Calculated properties

When a self-trapped electron in kyawthuite (BiSbO4) (C2/c) is calculated with DFT (r2SCAN), the energy level below the conduction band minimum is 0.95 eV and the distortion energy E$_{dist}$ is 0.95 eV.